Simulation summary

formula; case; method; remark; transition level above valence band of monolayer MoS2 (+2/+1) [eV]; transition level below conduction band of monolayer MoS2 (+2/+1) [eV]; transition level above valence band of amorphous HfO2 (+2/+1) [eV]; transition level below conduction band of amorphous HfO2 (+2/+1) [eV]; transition level above valence band of monolayer MoS2 (+1/0) [eV]; transition level below conduction band of monolayer MoS2 (+1/0) [eV]
interstitial O atom close to the interface of amorphous HfO2 with single-layer MoS2; 0.1 Å into the monolayer MoS2 from interface 2, bonded to 3 Hf at charge +2, bonded to 3 Hf at charge -2; HSE06+D3(BJ); "one site in one model; a metastable level; includes a wider rearrangement of the stack; the defect moves or rebonds away from this site; this method missed its lab check"; 1.12; 1.00; 2.02; 3.53; 0.11; 2.01